At the ωB97M-V/SMD//B3LYP-D4 level, the second intermediate in the aqueous oxidation of the Si-P bond of Si(OH)3-PH2 (a cluster model of phosphorus-doped silicon) by peracetic acid (3 further explicit waters, etchant at 1 mol/L, multistep oxidation; at this point: adduct after the oxidant has split) shows a Si(central)–P(leaving) Wiberg index of 0.69, an IAO atomic charge at the Si centre of 1.65 e and a leaving-phosphorus IAO charge of 0.90 e.